Task: estimate the r2SCAN+rVV10 result for BaAgInSe3 (#11).
Answer: field gradient Vzz (In) -7.30 ×10²¹ V/m², field gradient's asymmetry (In) 0.33, quadrupole coupling size (In) 136 MHz and highest NQR line (In) 22.5 MHz